| Crystal | Space group | Method | Result |
|---|---|---|---|
| AgAl2GaIr2Ti3 | Amm2 | r2SCAN+D3(BJ)-ATM | electronic density of states near the Fermi level (within about 0.2 eV) 0.451 states/eV per atom |
| ClCsF6 | R-3m | GGA-PBEsol | static dielectric constant ε0 7.5 |